At the optB88-vdW//rev-vdW-DF2 level, CH₃OH* dissociation to CH₂OH* + H* on O/Ru(0001) with 5.9 O atoms/nm² (1.02 nm² cell) (remark: the same calculation in rev-vdW-DF2 missed its lab check on clean surfaces' barriers; the barrier may be too high, as the path starts above the reactants' lowest state; any barrier to entering the layer is left out) shows an energy of the transition state relative to the gas-phase reactant of 0.08 eV.
At the r²SCAN+rVV10//rev-vdW-DF2 level, bond cleavage in (CH₃)₃CNH₂* to yield CH₃C(CH₂)(CH₃)NH₂* and H* on Mo(110) with an acetylacetonate adlayer of 2.3 ligands nm⁻² (1.75 nm² cell, acac: acetylacetonate) (remark: the same calculation in rev-vdW-DF2 missed its lab check on clean surfaces' barriers; the layer has a lower arrangement that the search missed; any barrier to entering the layer is left out) shows an energy of the transition state relative to the gas-phase reactant of -0.28 eV.
According to RPBE//rev-vdW-DF2, the reaction Rh(cod)(Cp)* → Rh(cod)* + (Cp)* on Rh(211) precovered with 11.2 H per nm² (1.78 nm² cell, cod: 1,5-cyclooctadiene) (remark: the barrier may be too high, as the path starts above the reactants' lowest state) has an energy of the transition state relative to the gas-phase reactant of 1.78 eV and an energy of the transition state less that on the clean surface, both relative to the gas of 1.50 eV.
According to optB88-vdW//rev-vdW-DF2, the reaction IrCp(CO)2* → Ir(CO)2* + (Cp)* on Ir(111) precovered with 1.9 (Cp) per nm² (1.61 nm² cell) (remark: the same calculation in rev-vdW-DF2 missed its lab check on clean surfaces' barriers; the layer has a lower arrangement that the search missed) has an energy of the transition state relative to the gas-phase reactant of -2.43 eV and an energy of the transition state less that on the clean surface, both relative to the gas of 0.59 eV.